DFT results

[RPA+rSE@PBEsol//r2SCAN+rVV10] HfCl₄ on the silanol-free α-quartz SiO₂(0001) surface terminated by Si–O–Si bridges, coverage 0.70 per nm², intact (remark: not checked against measurements): E_ads (negative for stable adsorption) = -0.37 eV